Calculated properties

brezinaite (Cr3S4), (001) surface plane, film 16.2 angstroms in thickness | PBE | total magnetic moment per atom 1.2 μB/atom
HfTa2TiO8 (Cmm2) | r²SCAN | total magnetic moment per atom 0.2 μB/atom